LAK on r²SCAN geometries gives an H atom (neighbours Ga at 1.67 Å (which has 4 O), In at 2.34 Å (5 O); nearest O at 2.46 and 2.48 Å) at interstitial H (charge -1; as H on metal; nearest metals Ga at 1.7 Å, In at 2.3 Å, Ga at 2.5 Å, Ga at 2.6 Å and Zn at 3.1 Å) in amorphous InGaZnO4 generated with a cooling rate of 270 K/ps (remark: such values missed their lab check, which had only other elements; a learned potential made the glass; usually not the lowest form at this charge) a ²H quadrupole coupling constant C_Q of 0.062 MHz and a η (EFG) of 0.20.